According to r2SCAN+U, rhombohedral Cr₃Mg₃O₈ [R3̄m] has a real part of the dielectric function at 633 nm of 3.9 and an imaginary part of the dielectric function at 633 nm of 0.54.

At the DFT (r2SCAN) level, hexagonal GaZnCa [P6₃/mmc] shows a real part of the dielectric function at 633 nm of -8.9 and an imaginary part of the dielectric function at 633 nm of 22.